Calculated properties

compound  symmetry  functional  result
Ca2Bi10O17  P1  r2SCAN+rVV10  stiffness coefficient c45 0.0 GPa; stiffness coefficient c46 0.8 GPa; stiffness coefficient c56 2.1 GPa
Cu11Ga  Cmmm  r2SCAN  stiffness coefficient c44 87.8 GPa; stiffness coefficient c55 85.4 GPa; stiffness coefficient c66 85.4 GPa
GaMn2S4  Fd-3m, No. 227  r2SCAN  stiffness coefficient c11 111 GPa; stiffness coefficient c12 70.8 GPa; stiffness coefficient c44 46.1 GPa
Ba2Zn3  Immm  r2SCAN  stiffness coefficient c44 7.9 GPa; stiffness coefficient c55 2.0 GPa; stiffness coefficient c66 22.0 GPa
kilchoanite (Ca3Si2O7)  -  r2SCAN  stiffness coefficient c11 134 GPa; stiffness coefficient c12 60.8 GPa; stiffness coefficient c13 60.7 GPa; stiffness coefficient c22 169 GPa; stiffness coefficient c23 64.4 GPa; stiffness coefficient c33 153 GPa
In3Ag8  C2/m, No. 12  r2SCAN  stiffness coefficient c46 -0.2 GPa
InSr5Ge2  I4/mcm, No. 140  r2SCAN  stiffness coefficient c11 58.8 GPa; stiffness coefficient c12 17.8 GPa; stiffness coefficient c13 17.6 GPa; stiffness coefficient c33 45.3 GPa; stiffness coefficient c44 17.6 GPa; stiffness coefficient c66 29.6 GPa
FeDyC2  Amm2, No. 38  r2SCAN  stiffness coefficient c11 207 GPa; stiffness coefficient c12 48.7 GPa; stiffness coefficient c13 79.6 GPa; stiffness coefficient c22 399 GPa; stiffness coefficient c23 137 GPa; stiffness coefficient c33 327 GPa
AlGaZr  Pnma, No. 62  r2SCAN  stiffness coefficient c11 235 GPa; stiffness coefficient c12 76.7 GPa; stiffness coefficient c13 57.8 GPa; stiffness coefficient c22 211 GPa; stiffness coefficient c23 76.5 GPa; stiffness coefficient c33 208 GPa
La3PtGa5O14  P321  r2SCAN  stiffness coefficient c11 188 GPa; stiffness coefficient c12 113 GPa; stiffness coefficient c13 110 GPa; stiffness coefficient c33 258 GPa; stiffness coefficient c44 48.2 GPa; stiffness coefficient c14 -7.7 GPa
GaMg  I4_1/a, No. 88  r2SCAN  stiffness coefficient c16 -7.1 GPa
GaAgBa2S4  P2_1/c, No. 14  r2SCAN+rVV10  stiffness coefficient c46 0.6 GPa